Calculated properties

| Crystal | System | Functional | Remark | Vibrational frequency in the harmonic approximation [cm⁻¹] | ω<sub>harm</sub> (D in place of H) [cm⁻¹] |
|---|---|---|---|---|---|
| alpha-cristobalite SiO<sub>2</sub> (101) surface carrying 4.9 × 10¹⁴ single silanols/cm² | band of the free O-H stretch of hydrogen-bonded OH2 bonded to Mg (one mode per cell) at the reacting site before the step Mg-O-H* + HfCl4 → Mg-O-HfCl3* + HCl (earlier: MgCp2 binds at O-H and loses Cp as CpH, then H2O replaces the grafted group's Cp with OH, releasing CpH), slab model with a cell area of 1.6 nm² | r2SCAN+rVV10 | such values missed their lab check in r2SCAN+rVV10; other bonds also changed, which the equation doesn't show | 3831 | 2791 |